At the r²SCAN level, Zn4SSe3 (Cm) shows a density of 5.020 g/cm³, a mean distance to the nearest neighbour of 2.396 Å, a lattice constant a of 14.67 Å, a lattice constant b of 3.952 Å, a lattice constant c of 6.841 Å and a β of the conventional cell of 117.8 °.
According to HSEsol, zinc-blende ZnS (F-43m, no. 216) ((111)-plane biaxial strain: -1%) has a calculated band gap of 3.26 eV. Experimentally, unstrained ZnS (zincblende, F-43m) has a band gap of 3.54 eV (300 K, direct).